| formula | symmetry | system | functional | remark | result |
|---|---|---|---|---|---|
| TaCr5N6 | Cm | nonmagnetic calculation | DFT-LDA | doubtful: it includes the strain energy of another functional's geometry | E − E(FM start) -3.39 meV per Cr atom |
| SnGe | P63/mmc | under an applied pressure of 4.5 GPa | PBEsol+SOC | - | DOS at the Fermi level 0.482 states/eV per atom |